Simulation summary

[r2SCAN+SOC] Ga4YLaCa2Si3Ge (Cm, monoclinic) (remark: doubtful: it includes the strain energy of another functional's geometry): mixing energy relative to Ca2LaYGa4Si4 and Ca2LaYGa4Ge4 in the C2/m structure = 2.402 meV per atom